Formula  Case  Method  Remark  Result
the gas-phase reaction SiMe3(NEt2) + H2O → SiMe3(OH) + HNEt2  -  CCSD(T)//PBE0-D3(BJ)  not checked against measurements  reaction enthalpy ΔHr at T = 298 K -47.0 kJ mol⁻¹
gas-phase reaction PhEt → cyclo[C(CH2)CHCHCHCHCH] + CH3  PhEt: ethylbenzene  r2SCAN+rVV10//PBE0-D3(BJ)  -  reaction enthalpy ΔrH at T = 298 K 288.1 kJ mol⁻¹
oxidative addition reaction Ru(CO)4 + H2 → RuH2(CO)4 in the gas phase  -  CCSD(T)//ωB97X-D3(BJ)  the same calculation in ωB97M-V missed its lab check on transition metals' reaction enthalpies  enthalpy change of the reaction at 298 K -112.7 kJ mol⁻¹
gas-phase reaction SiCl(CH3)3 → C2H6 + SiClCH3  -  rev-vdW-DF2//PBE0-D3(BJ)  not checked against measurements  reaction enthalpy ΔrH at T = 298 K 228.6 kJ mol⁻¹
gas-phase reaction H2O + Si(O)(OSiH3)2 → Si(OH)2(OSiH3)2  second reactant: a molecular model of a silanone, which is an Si=O; surface modeled: silica  PBE0-D3(BJ)//ωB97X-D3(BJ)  not checked against measurements  enthalpy change of the reaction at 298 K -298.0 kJ mol⁻¹
the gas-phase reaction Al(N(CH3)2)2(MeCp) → AlH(N(CH3)2)2 + cyclo[C(CH2)CHCHCHCH]  -  optB88-vdW//PBE0-D3(BJ)  not checked against measurements  reaction enthalpy ΔrH at T = 298 K 142.9 kJ mol⁻¹
the gas-phase reaction (CH3)2NNH2 → N(CH3)2 + NH2  -  r2SCAN-D4//PBE0-D3(BJ)  not checked against measurements  reaction enthalpy ΔrH at T = 298 K 225.1 kJ mol⁻¹
gas-phase reaction Mo(O)HCl2 → MoOCl + HCl  -  r2SCAN-D4//PBE0-D3(BJ)  not checked against measurements  reaction enthalpy ΔHr at T = 298 K 262.1 kJ mol⁻¹
gas-phase reaction Si(CH3)3(NHSi(CH3)3) + Si(O)(OSiH3)2 → Si(CH3)3(NHSi(OSiH3)2(OSi(CH3)3))  second reactant: a molecular model of a silanone, which is an Si=O; surface modeled: silica  ωB97M-V//ωB97X-D3(BJ)  not checked against measurements  enthalpy change of the reaction at 298 K -338.8 kJ mol⁻¹; reaction Gibbs free energy (T = 100 °C, p = 1 bar) -266.7 kJ mol⁻¹; reaction Gibbs free energy (T = 200 °C, p = 1 bar) -246.5 kJ mol⁻¹; reaction Gibbs free energy (T = 300 °C, p = 1 bar) -226.4 kJ mol⁻¹; reaction Gibbs free energy (T = 400 °C, p = 1 bar) -206.2 kJ mol⁻¹
gas-phase reaction Ta(N(CH3)2)5 → Ta(CH3NCH2)(N(CH3)2)3 + HN(CH3)2  -  optB88-vdW//PBE0-D3(BJ)  not checked against measurements  reaction enthalpy ΔrH at T = 298 K 107.6 kJ mol⁻¹
the gas-phase reaction Mo(N(CH3)2)4 + SiH3NHSiH3 → Mo(N(SiH3)2)(N(CH3)2)3 + HN(CH3)2  second reactant: a molecular model of an imide bridge; surface modeled: silicon nitride  PBE0-D3(BJ)//ωB97X-D3(BJ)  not checked against measurements  enthalpy change of the reaction at 298 K -8.6 kJ mol⁻¹
gas-phase reaction BH2(OH) → BH + H2O  -  ωB97M(2)//PBE0-D3(BJ)  not checked against measurements  reaction enthalpy ΔHr at T = 298 K 492.6 kJ mol⁻¹